PdSnGe in F-43m / DFT (r2SCAN) / N(EF) including spin-orbit coupling: 0.35 per eV per atom
Sc5TeSe5 in C2/m / DFT (r2SCAN) / K0: 69 GPa
La2AuC2 in C2/c / DFT (r2SCAN) / intraband plasma frequency: 2.29 eV / Fermi velocity vF (rms): 2.91 ×10⁵ m/s / ρ0λ product: 29.6 ×10⁻¹⁶ Ω m² / plasma frequency along the direction where it is lowest: 1.69 eV / maximum plasma frequency: 2.71 eV / resistivity–mean free path product along the best axis: 21.4 ×10⁻¹⁶ Ω m²
Sc₇Ni₃ in P6₃mc / DFT (r2SCAN) / magnetization: 0.15 T / spin polarisation at the Fermi level: 27 %